Simulation summary

| formula | space group | system | method | remark | hole mass (harmonic mean over directions) [m_e] |
|---|---|---|---|---|---|
| Al5P3Sb2 | Cm | - | r²SCAN | - | 0.319 |
| PbBr2 | Pnma | sheet, 2 layers | LDA | doubtful | 1.134 |
| ordered Mg2Sn0.5Si0.5O4 | F-43m, No. 216 | - | RPBE | doubtful | 3.578 |
| Bi3Ge4SbTe10 | Pm, No. 6 | - | revPBE | - | 0.395 |